DFT results

crystal	symmetry	case	theory	remark	result
Cu2HgPbS2Te2	Fmm2, #42	-	PET-OMAD-S (machine-learned potential)	without LO-TO splitting	highest phonon wavenumber at q = 0 (without LO–TO splitting) 287 1/cm
Zr3P4	I-43d	-	SCAN	-	DOS near E_F (about ±0.4 eV) 0.189 states/eV per atom
SnGeSc4S8	R3m	on the lattice of SnGeSc4Se8	PBEsol0	-	calculated electronic band gap 2.62 eV
MnCu4In	F-43m	spins up-up-down-down	OFR2	-	total magnetic moment per atom 0.00 μB per atom
BaBiSeS	R3m, #160	-	mBEEF	-	E_form -1.07 eV per atom
C4H5N3O5	P-1, #2	-	HSE06+D3(BJ)	-	calculated electronic band gap 3.65 eV
BaSrLaRuO6	F-43m, #216	-	PBEsol+DMFT	not the ground state	highest long-lived on-site d-electron moment in the paramagnetic (PM) phase 2.395 μB; largest instantaneous d-electron local moment 2.707 μB
Ag8Ge	I4/mmm, #139	-	HSE12	-	DOS near E_F (about ±0.2 eV) 0.193 states/eV per atom
W3Hf2Ta3C8	P2/m	-	r2SCAN meta-GGA	-	mean atomic volume 11.1 Å³/atom
YAgSeTe	R-3m, #166	-	MACE-MPA-0+D3(BJ) (machine-learned potential)	without LO-TO splitting	highest phonon wavenumber at q = 0 (without LO–TO splitting) 196 1/cm
V2Se3	R-3c	-	mBEEF	-	calculated electronic band gap 0.00 eV
Ni2AgIn2	P3m1, #156	-	PET-OMat-S (machine-learned potential)	-	mean atomic volume 17.5 Å³/atom
Zr2SSe3	P-1, #2	-	r2SCAN+D3(BJ)	-	calculated electronic band gap 0.69 eV
Nb2Pt7	C2/m, #12	-	PET-OMat-S (machine-learned potential)	-	frequency of the lowest Γ-point optical mode (negative values denote imaginary frequencies) -87.27 1/cm
ScIn2Te4	Imma	-	SOGGA	-	DOS near E_F (about ±0.4 eV) 0.409 states/eV per atom
FeTi2Ga2	P4/mbm, #127	-	r2SCAN meta-GGA	-	total magnetic moment per atom 0.24 μB per atom
Nb4Ni3Rh	Pmmm, #47	-	r2SCAN meta-GGA	-	mean atomic volume 14.4 Å³/atom
Rb2LaReN4	I-4, #82	-	r2SCAN meta-GGA	-	mean atomic volume 21.5 Å³/atom
Zr6Mo	R-3, #148	-	GGA-PBEsol	-	mean atomic volume 20.9 Å³/atom
C14H12N2Se4	P-1	-	BEEF-vdW	doubtful: it includes the strain energy of another functional's geometry	E_form 0.07 eV per atom
Fe6NiPtN2	P4/mmm, #123	P4/mmm site ordering, fraction of unlike pairs = 67%	r2SCAN meta-GGA	-	total magnetic moment per atom 1.77 μB per atom
Pb5CdSeTe5	P3m1, #156	-	GGA-PBEsol	-	direction-averaged hole mass m_h (harmonic mean) 0.185 m0
Hf2NbGa	Cmcm, #63	lattice fixed to that of Hf2NbAl	PET-OMat-S (machine-learned potential)	-	bulk modulus K 115 GPa
SrCa3MgIn3	R3m, #160	R3m site ordering, fraction of unlike pairs = 25%	HSE03	doubtful: it includes the strain energy of another functional's geometry	energy relative to the R3m ordering with 50% unlike pairs 4.134 meV/atom
BaCu2TiS4	I222	at 4.5 GPa	r2SCAN meta-GGA	-	mean atomic volume 20.8 Å³/atom
Nb5RuGe2	P-4m2, #115	-	HSE06 hybrid DFT	-	E_form -0.50 eV per atom
Zr2IrNiGe4	Pm	-	GGA-PBEsol	-	E_form -0.51 eV per atom
WMo3Se8	P-6m2, #187	ε_biax = -3% in the (0001) plane, all other strains zero	HSE06+D3	-	calculated min. direct gap 2.219 eV; direction-averaged hole mass m_h (harmonic mean) 0.659 m0; strain energy 30.31 meV/atom; half-trace of the in-plane stress tensor (compression negative) -8.370 GPa
Cu2MnZrS4	Fmm2, #42	-	HISS	-	average electron effective mass 0.68 m0
SrLiSn	P-6m2, #187	-	MACE-MPA-0 (machine-learned potential)	-	bulk modulus K 27 GPa
In2GaB2N5	Cm, #8	-	PET-MAD-S 1.6 (machine-learned potential)	without LO-TO splitting	highest phonon wavenumber at q = 0 (without LO–TO splitting) 1042 1/cm
TiCuNiGa	F-43m	-	HSE06 hybrid DFT	-	calculated electronic band gap 0.00 eV